DFT results

1. Fe2MoMnAs4 (space group No. 6): r²SCAN average nearest-neighbor distance at the 6-coordinate Mn site 2.542 Å